Computed values

At the optB88-vdW//r2SCAN+rVV10 level, an inhibitor layer of 3-hexyne (bound by hexyne → C6H9* + H*) on bare (001) face of TiSi2 in the C54 structure (Strukturbericht notation) (1.57 nm² periodic slab model) (remark: r2SCAN+rVV10 missed its lab check on layers' densities and losses; the slab has a lower form) shows a reaction energy per added molecule (from 0 to 0.6 per nm²) of -2.46 eV, a reaction energy per added molecule (from 0.6 to 1.3 per nm²) of -2.25 eV, a reaction energy per added molecule (from 1.3 to 1.9 per nm²) of -2.04 eV, a reaction energy per added molecule (from 1.9 to 2.6 per nm²) of -2.17 eV and a reaction energy per added molecule (from 2.6 to 3.2 per nm²) of -0.27 eV.
At the CCSD(T)//PBE0-D3(BJ) level, the gas-phase reaction Zr(NHEt)(NMe2)3 → Zr(NH2)(NMe2)3 + C2H4 (remark: not checked against measurements) shows a reaction enthalpy at 298 K of 64.3 kJ/mol.
At the ωB97M-V//r2SCAN+rVV10 level, the reaction O-[C3H9Si]* + Hf(NMe2)4 → O-Hf(NMe2)3* + [C3H9Si]NMe2 (Hf(NMe2)4 = tetrakis(dimethylamido)hafnium) at a full inhibitor layer of (dimethylamino)trimethylsilane (bound by SiMe3(NMe2) + H* → SiC3H9* + C2H7N; 0.7 per nm²) on methylated a-SiO2 (SiOCH model) with 2.8 Si-CH3 and 1.4 OH per nm² (1.45 nm² periodic slab model) (remark: not checked against measurements; an unconfirmed saddle; one patch of a glass that a learned potential made; the slab may have a lower form) shows a transition-state energy (relative to the separated reactants) of 0.34 eV and an activation barrier (from the adsorbed state) of 1.30 eV.
According to r2SCAN+rVV10, a free-standing Hf0.5Zr0.5O2 slab (parent phase: tetragonal P42/nmc, orientation: (110), cation layers: 4) (indexed on a 3.6 × 3.6 × 5.2 Å cell, Hf and Zr in alternate planes, in-plane lattice relaxed, with areas as cut, bare, held to its symmetry) (remark: not checked against measurements; keeps its phase only while its symmetry is held) has a mean cation Bader charge in cation layer 1 (counted from the surface, mean of both faces) of 2.59 e and a mean cation Bader charge in cation layer 2 (counted from the surface, mean of both faces) of 2.66 e.
At the HSE06 ΔSCF on r2SCAN+rVV10 geometries level, a C atom (in C9H24HfN3; bonded to 2 H, N and C; one of 3 alike) of the adsorbed product of the step O-H* + Hf(NEtMe)4 → O-Hf(NEtMe)3* + HNEtMe on hydroxylated m-HfO2(001) slab with 7.6 bridge-bonded OH per nm² of surface (surface coverage 0.95 nm⁻²) (remark: its lab check passed, but had no case like this; the product may have lower forms) shows a core-level C 1s binding energy (from the vacuum level of the adsorbate-free surface, calibrated to one measured line) of 290.40 eV.
At the ωB97X-D3(BJ) level, the transition state of the gas-phase reaction MoOF4 + Si(OOH)(OSiH3)3 → Mo(OOSi(OSiH3)3)(OH)F4 (singlet path; second reactant: a molecular model of a hydroperoxide; surface modeled: silica) (remark: another of the model's groups binds in the highest saddle, which may lie too low) shows a magnitude of the imaginary frequency of 1378 cm-1, a Mo-O distance (additional bond between the two reactants) of 2.15 Å, a Mo-O Mayer bond order (additional bond between the two reactants) of 0.40 and a total Hirshfeld charge on the first reactant's atoms of -0.08 e.
According to rev-vdW-DF2, CHCHCCCHCH* → CHCHCCCH* + CH* on Si-terminated IrSi(011) (lattice parameters b < a < c) has a C-C distance in the transition state (breaking bond) of 2.57 Å, a magnitude of the transition state's imaginary frequency (rigid slab) of 248 cm-1, a net Bader charge on the adsorbate in the transition state of -2.38 e and a zero-point correction to the forward barrier of -0.09 eV.
At the r2SCAN-D4//ωB97X-D3(BJ) level, the gas-phase dissociative electron attachment e⁻ + CoCp(CO)(NH3) → Co(CO)(NH3) + Cp⁻ (remark: not checked against measurements; the double hybrid and the other functionals disagree; a ground state's spin is unsure) shows a thermochemical threshold energy at 0 K of 1.02 eV.
According to r2SCAN on r2SCAN+rVV10 geometries, a C atom (in C10H24MoN3; bonded to N and 3 C; one of 2 alike) of reacted Mo(NtBu)2(NMe2)2 (split into C10H24MoN3 (on Mo) and C2H6N (on Mo)) on clean Mo(110) surface (surface coverage 0.65 nm⁻²) (remark: other products may be lower) has a Bader charge of C (ground state) of 0.37 e, a Bader charge of C (with the core hole, counting its charge) of -0.70 e and an adsorbate's gain of Bader electrons with the core hole (which overstates the charge transfer) of 0.67.
At the ωB97M-V//ωB97X-D3(BJ) level, gaseous Hf(NCO)⁻ (anion of: (isocyanato)hafnium) shows a ground-state spin multiplicity of 3.
According to HSE06 on r2SCAN+rVV10 geometries, wurtzite-type GaN ((0001) thin film, -1% epitaxial strain, lowest unconstrained path found for ferroelectric switching of 48 f.u.) (remark: not checked against measurements) has a switching barrier of 125.4 meV per formula unit.
At the PBEsol ΔSCF on r2SCAN+rVV10 geometries level, a C atom (bonded to 3 H and C) of gaseous ethylamine (EtNH2) (one molecule in free space) shows a core-level C 1s binding energy (from the vacuum level, calibrated to one measured line) of 290.63 eV and a core-level C 1s binding-energy shift (relative to C bonded to 4 H in gaseous CH4) of -0.21 eV.
At the r²SCAN level, an In atom (bonded to 6 O; 3.90 Å from the defect) at an O vacancy holding one H (charge -1; as H on metal; the missing O was bonded to 4 In; nearest metals In at 1.9 Å, In at 2.1 Å, In at 2.3 Å, In at 2.6 Å and Zn at 3.1 Å) in amorphous indium zinc oxide with an atomic In:Zn ratio of 1:1 (remark: such values missed their lab check, which had only other elements; a learned potential made the glass; it may ionize in a larger cell; metals trap two of the electrons, and in HSE06 such forms are almost never as stable as charge +1; the sign means little, as η is near 1) shows a quadrupole coupling C_Q of ¹¹⁵In of 145 MHz and a field-gradient asymmetry η of 0.93.
According to HSE, single S vacancy in a freestanding 1T-ZrS2 monolayer has a most stable charge with Fermi level in mid gap of 2 e, a highest stable charge of 2 e and a lowest stable charge of 0.00 e.
According to scalar-relativistic PBE0, an isolated pair of neutral Cl and Ba atoms (lowest electronic state found, relative to the separate atoms) (remark: not checked against measurements) has an interaction energy (1.2 Å apart) of 82.63 eV, an interaction energy (1.3 Å apart) of 56.22 eV, an interaction energy (1.4 Å apart) of 38.06 eV, an interaction energy (1.5 Å apart) of 25.27 eV, an interaction energy (1.6 Å apart) of 16.27 eV and an interaction energy (1.8 Å apart) of 5.305 eV.
According to harmonic transition-state theory on r2SCAN+rVV10//rev-vdW-DF2, the splitting of SiBr3CH3* into SiBr3* and CH3* on the tetragonal WSi2(112) surface with silicon as the outermost layer (remark: the same calculation in rev-vdW-DF2 missed its lab check on barriers) has a log10 of the forward rate constant in s⁻¹ (200 °C) of -4.5, a log10 of the forward rate constant in s⁻¹ (300 °C) of -1.4, a log10 of the forward rate constant in s⁻¹ (400 °C) of 0.8, a log10 of the backward rate constant in s⁻¹ (300 °C, per site at unit coverages) of -13.9 and a log10 of the reaction probability per collision from the gas (300 °C) of -13.9.